{"compound": "cubic InP", "space_group": "F-43m", "system": "substitutional Ge on the In site at the In core of the undissociated 60° dislocation, Burgers vector 1/2⟨110⟩, line along ⟨110⟩, glide plane (111), core structure: glide set, with a 5/7 ring and a single period, one defect per 16.7 Å of line", "method": "r2SCAN", "remark": "not checked against measurements; includes the potential of a charged line, which depends on the cell", "charge transition level ε(+1/-1) at the dislocation core, relative to the bulk VBM [eV]": 0.58}
{"compound": "a-In-Ga-O (cation ratio In:Ga = 1:1)", "system": "H atom (neighbours Ga at 1.54 Å (which has 3 O); nearest O at 2.29 and 2.57 Å) at an O vacancy with one H 3.7 Å away (charge -1; as H on metal; the missing O was bonded to 1 In and 2 Ga; the metals nearest to the vacant site are In at 1.5 Å, In at 2.0 Å, In at 2.4 Å, In at 3.3 Å and Ga at 3.3 Å)", "method": "LAK on r²SCAN geometries", "remark": "such values missed their lab check, which had only other elements; a learned potential made the glass; it may ionize in a larger cell; metals trap two of the electrons, and in HSE06 such forms are almost never as stable as charge +1", "nuclear quadrupole coupling constant C_Q of ²H [MHz]": 0.080, "EFG asymmetry parameter η": 0.09}
{"compound": "(100)-oriented LiF surface", "system": "ligand transfer F* + PCl3 → Cl* + PFCl2, which hands Cl to a top Li atom (originally bonded to 5 F), simulation cell with a 1.18 nm² cross-section parallel to the surface", "method": "r²SCAN+rVV10", "remark": "the saddle covers only part of the step", "Bader charge of the reacting F at the TS [e]": -0.84, "Bader charge of the reacting P at the TS [e]": 1.76, "Bader charge of the reacting Cl at the TS [e]": -0.79}
{"compound": "the aqueous cleavage of the Si-O bond of SiF3-OSiH3 (a cluster model of SiO2) by HF2⁻", "system": "6 further explicit waters, etchant at 1 mol/L, associative path", "method": "r²SCAN-D4/SMD//B3LYP-D4", "remark": "this method missed its lab check", "Gibbs energy change ΔG for forming the prereaction complex from the separated reactants at 25 °C [kJ mol⁻¹]": 21.9, "G_rel of the Si–F bond-forming, H-transfer transition state TS1 (25 °C, zero at separated reactants) [kJ mol⁻¹]": 31.5, "ΔG of the first intermediate (adduct) vs. separated reactants at 25 °C [kJ mol⁻¹]": -22.4, "G_rel of the second TS (H transfer and Si–F bond formation, 25 °C, zero at the isolated reactants) [kJ mol⁻¹]": -6.3, "G(INT2, adduct) − G(separated reactants) at 25 °C [kJ mol⁻¹]": -37.0, "Gibbs free energy of the third intermediate (adduct) relative to the separated reactants at 25 °C [kJ mol⁻¹]": -41.3}
{"compound": "anatase TiO2", "system": "vanadium at the titanium position, M_tot = 1 μ_B at q = 0, M_tot = 2 μ_B at q = -1", "method": "HISS", "remark": "the host also self-traps holes; such values missed their lab check", "vertical emission energy for radiative hole capture at charge state -1 [eV]": 2.07, "E_opt (vertical), hole photoionization to the valence band from charge 0 [eV]": 4.35}
{"compound": "cleavage of the V–O bond by aqueous HF2⁻ in the VO(OH)2-OVO(OH)2 cluster model of V2O5", "system": "pathway with the entering group first bound to the metal, at 1 M etchant with 3 more explicit waters", "method": "ωB97M-V/C-PCM//B3LYP-D4", "remark": "this method missed its lab check; includes the metal's uptake of water; the metal may hold too few waters; forms with a further bridge, which can be much lower, were left out", "G_rel of the V–F bond-forming, H-transfer transition state TS1 (25 °C, zero at separated reactants) [kJ mol⁻¹]": 29.2, "ΔG of the first intermediate (bond unbroken, new non-aqua ligand on the metal) vs. separated reactants at 25 °C [kJ mol⁻¹]": -15.8, "free energy of intermediate 2, with the bond unbroken and a new non-aqua ligand on the metal centre, relative to the isolated reactants at 25 °C [kJ mol⁻¹]": -13.1, "free energy of intermediate 3 with respect to the isolated reactants at 25 °C (bond not yet cleaved, metal bearing a new group other than water) [kJ mol⁻¹]": 8.0}
{"compound": "clean (110) surface of tungsten", "system": "surface W atom (bonded to 10 W, and to N and Ti of the adsorbate; 0.1 Å above the adsorbate-free surface's top heavy atom) beside the adsorbed product of the step Ti(NMe2)3* → Ti(NMe2)2* + NMe2* (earlier: Ti(NMe2)4 dissociates at its bond to NMe2), θ = 0.88 nm⁻²", "method": "PBEsol ΔSCF on r²SCAN+rVV10 geometries", "remark": "its lab check passed, but had no case like this; the product may have lower forms", "W 4f7/2 BE (vs. EF, one-point calibration to experiment) [eV]": 31.28, "W 4f7/2 binding energy shift relative to the substrate peak [eV]": -0.11}
{"compound": "MoOCl4* dissociation to MoOCl3* + Cl* on CO/Mo(321) with 7.2 CO species/nm²", "system": "1.11 nm² of surface per periodic cell", "method": "RPBE//rev-vdW-DF2", "remark": "the layer rearranges into a higher form than its reference, and a lower one may exist", "coverage-induced shift of the transition-state energy from its clean-surface value, both relative to the gas phase [eV]": 2.82}
{"compound": "rutile SnO2", "space_group": "P42/mnm", "system": "defect pair of zinc at the tin position and antimony at the tin position, charge +1, spin 1, about C1 symmetry, nucleus: Zn with 5 O at 1.95 to 2.22 Å, part of the defect, 2.29 Å from the atom with the most spin", "method": "r²SCAN on HSE06 geometries", "remark": "the isotropic part lacks core polarization", "a_iso(⁶⁷Zn) [MHz]": -8.46, "⁶⁷Zn anisotropic hyperfine constant b (A∥ = a + 2b) [MHz]": 0.98}
{"compound": "amorphous oxide with a metal composition of In:Ga:Zn = 2:1:1", "system": "In atom (neighbours O at 2.06, 2.11, 2.14 and 2.24 Å; H at 1.81 Å; nearest metal Ga at 3.05 Å; 1.81 Å from the defect) at an O vacancy holding one H (charge +1; as H on metal; the missing O was bonded to 3 In; nearest metals In at 1.9 Å, In at 2.1 Å, In at 2.3 Å, In at 3.1 Å and Ga at 3.3 Å)", "method": "r²SCAN ΔSCF", "remark": "not checked against measurements; a learned potential made the glass; without the cell's charged background, about 0.2 eV higher per unit of positive charge", "In 3d chemical shift in binding energy, referenced to the average of all In sites in the defect-free film [eV]": 0.35}
{"compound": "N on O's site in amorphous In-Zn oxide (In:Zn = 1:2)", "system": "at an O site originally bonded to Zn at 1.94 Å, In at 2.17 Å, In at 2.17 Å, Zn at 2.32 Å", "method": "HSE06", "remark": "a learned potential made the glass; not checked against measurements, and a related check on crystals missed; a single hole may be bound too weakly; one site in one model; includes a lasting rearrangement of the glass", "defect correlation energy U_eff [eV]": 0.65}
{"compound": "reaction Ir(CH2CHCH2)(CO)3(g) + 6 N2O(g) → Ir(s) + 3 CO2(g) + 3 CO(g) + 5/2 H2(g) + 6 N2(g)", "method": "optB88-vdW//rev-vdW-DF2", "remark": "this method missed its lab check, putting depositions too far uphill", "electronic energy change of the reaction, ΔE [eV]": -12.36, "reaction free energy at 200 °C with each gas at 1 bar [eV]": -18.06, "reaction free energy at 300 °C with each gas at 1 bar [eV]": -19.08, "reaction free energy at 400 °C with each gas at 1 bar [eV]": -20.10}
{"compound": "ZrO2(-111) (monoclinic, clean surface)", "system": "C atom (bonded to 3 F and C) of intact adsorbed CF3COOH, θ = 0.75 nm⁻²", "method": "r²SCAN+rVV10", "remark": "at best metastable, as a reacted form is lower; a bond of the surface opens", "C-F bond distance [Å]": 1.34, "bond distance R(C–C) [Å]": 1.55, "height above the topmost non-hydrogen atom of the adsorbate-free surface [Å]": 2.4}
{"compound": "4H-SiC", "space_group": "P63mc", "system": "vacancy of C next to interstitial H, on the hexagonal site of C, net spin 0 μB at charge +3 and 1 μB at charge +2, in a metastable form at charge +3", "method": "r2SCAN", "remark": "one charge is never the lowest (negative U); the carrier changes its orbital on the way; one vibration describes it poorly; such barriers missed their lab check, and real ones can be far lower", "Eb,p (classical, CC diagram, q = +2 before capture) [eV]": 0.03, "Eb (Marcus), hole capture, q = +2 [eV]": 0.03}
{"compound": "O/Ru(0001) at θ = 1/4 ML, hcp hollow sites, (2×2)", "system": "gain peak (mostly the umbrella of CH3 bonded to C) in the infrared difference spectrum (after less before, reacting groups only, field normal to the surface, 20 cm-1 line width) of the step ZnEt2 → ZnEt* + Et*, cell covering 1.0 square nanometres", "method": "r²SCAN+rVV10", "remark": "not checked against measurements; the product may have lower forms", "per-cell gain in infrared absorption intensity, given as that of one equally tall line [km/mol]": 3.1}
{"compound": "Ge dangling bond (backed by three O) with added O near the interface of GeO2 on Ge(001)", "system": "depth in a-GeO2 = 3.6 Å, relative to interface 2", "method": "r2SCAN", "remark": "one site in one model; a nearby site is lower; a lower state of another sort isn't counted; the site was built around H, so may be tight; a lower structure may be missing; the passivant also bonds to other atoms; its rebonding leaves an atom further out short of a bond; not checked against measurements", "defect passivation energy with chemical potentials set by O2 molecules (Fermi energy at Ge midgap, negative if exothermic) [eV]": -2.54, "ΔEr of passivation by H2O releasing H2 (ΔEr < 0 exothermic), EF = midgap of Ge [eV]": -0.05}
{"compound": "aqueous conversion of [MoO(H3SiO4)(OH)2(H2O)2] (distorted octahedral, doublet, ligand bound by 1 O, protonated at O ×3) to [MoO(H3SiO4)(OH)2(H2O)] (trigonal bipyramidal, doublet, ligand bound by 1 O, protonated at O ×3)", "system": "balanced by liquid water; ligand, in any protonation state: silicate", "method": "r²SCAN-D4/SMD//B3LYP-D4 with no outer waters", "remark": "not checked against measurements", "standard Gibbs free energy change at 25 °C [kJ mol⁻¹]": -4.6}
{"compound": "monoclinic HfO2(-111) with a hydroxylated surface of 2.3 μ1-OH and 2.3 bridging OH per nm², onto which 0.8 HCl per nm² were added", "system": "recoil ejection of Cl from the surface, Cl recoil perpendicular to and away from the surface, outermost site, 1 Cl–Hf surface bond, cell area 1.31 nm², 0 K", "method": "RPBE on r²SCAN geometries", "remark": "not checked against measurements", "energy cost of removing a neutral chlorine atom with all atomic positions fixed [eV]": 5.08}
{"compound": "a-Ga-Zn-O (cation ratio Ga:Zn = 5:1)", "system": "Ga atom (neighbours O at 1.75, 1.81, 1.96 and 2.07 Å; nearest metal Ga at 3.02 Å; 2.22 Å from the defect) at an O vacancy (charge +2; the missing O was bonded to 2 Ga and 2 Zn; nearest metals Ga at 2.2 Å, Ga at 2.4 Å, Zn at 2.5 Å, Zn at 2.8 Å and Ga at 3.4 Å)", "method": "HSE06 on r²SCAN geometries", "remark": "such values missed their lab check; a learned potential made the glass", "C_Q(⁷¹Ga) [MHz]": -45.0, "EFG asymmetry parameter η": 0.78}
{"compound": "amorphous In-Ga-Zn oxide (In:Ga:Zn = 3:1:1)", "system": "O atom (bonded to 2 In and 1 Ga; 2.95 Å from the defect) at interstitial H (charge -1; as H on metal; nearest metals In at 1.8 Å, In at 2.3 Å, In at 2.7 Å, In at 3.0 Å and Ga at 3.2 Å)", "method": "r2SCAN", "remark": "such values missed their lab check; a learned potential made the glass; usually not the lowest form at this charge", "¹⁷O quadrupole coupling constant (C_Q) [MHz]": 3.09, "EFG asymmetry parameter η": 0.80}
{"compound": "zinc blende Zn0.67Mg0.33O with Sc on 8.33% of the cation sites and compensating vacancies on 4.17% of the cation sites", "system": "stress-free, one quasi-random Zn26Mg16Sc4O48 cell", "method": "PBEsol", "remark": "not checked against measurements", "cell length a [Å]": 4.582}
{"compound": "amorphous oxide with a metal composition of In:Ga:Zn = 2:3:1", "system": "O atom (bonded to 1 In, 1 Ga and 2 Zn; 3.72 Å from the defect) at an O vacancy holding one H (charge -1; as H on metal; the missing O was bonded to 1 In, 2 Ga and 1 Zn; nearest metals Ga at 1.6 Å, Ga at 1.8 Å, Zn at 2.5 Å, In at 2.8 Å and Ga at 3.3 Å)", "method": "r2SCAN", "remark": "such values missed their lab check; a learned potential made the glass; metals trap two of the electrons, and in HSE06 such forms are almost never as stable as charge +1", "¹⁷O quadrupole coupling constant (C_Q) [MHz]": -1.15, "EFG asymmetry parameter η": 0.41}
{"compound": "w-AlN", "system": "defect pair of zirconium at the aluminum position and sulfur at the nitrogen position, charge +1, spin 1/2, about Cs symmetry, nucleus: Al with 4 N at 1.86 to 1.90 Å, 3.23 Å from the atom with the most spin, mean of 2 alike", "method": "HSE06", "remark": "the isotropic part lacks core polarization", "smallest-magnitude principal component of A(²⁷Al) [MHz]": 5.34, "intermediate-magnitude principal value of the ²⁷Al hyperfine tensor [MHz]": 5.87, "aluminum-27 A-tensor principal value with the largest magnitude [MHz]": 8.17}
{"compound": "tetragonal MgZnSe2", "space_group": "P-4m2", "system": "indium at the magnesium position, atomically ordered alloy", "method": "HSE06", "distance between In and its nearest neighbor Se in the +1 charge state [Å]": 2.57, "off-center distance of the In dopant, charge state +1 [Å]": 0.00}